Within PBE, bct Sn (No. 139) is found to have a N(E) within ~0.2 eV of EF of 0.517 states/eV per atom and an average Fermi velocity of 15.56 10⁵ m/s. A 2D sheet of ordered W0.5Mo0.5S2 (ε = +1.5% along the shortest lattice translation, zero transverse strain) was studied in SCAN, where its valence band maximum below the vacuum level equals 6.05 eV. SnSi7 (Pm) (+1% biaxial strain in the (001) plane, other dimensions held) was studied in PBEsol, where its mean NN distance equals 2.389 Å, its shortest Si–neighbor distance in the first coordination shell equals 2.324 Å and its largest Si–ligand distance in the first coordination shell equals 2.588 Å. SnGe4SeTe4 (No. 8) was studied in r2SCAN, where its me* equals 0.24 mₑ. Within optB88-vdW, ideal β-cristobalite GeO2 (Fd-3m) is found to have a me* of 0.32 mₑ. Within PBEsol, Sr2TiNbO6 (P4/mmm) is found to have a N(E) within ~0.2 eV of EF of 0.202 states/eV per atom. Within MACE-MPA-0 (machine-learned potential), Na3LiCl4 (P-43m) is found to have a bulk elastic modulus of 19 GPa. Within LDA, BaSrTiSnO6 (No. 216) ((001) biaxial strain, ε = -1.5%) is found to have a volume per atom of 12.3 Å³/atom.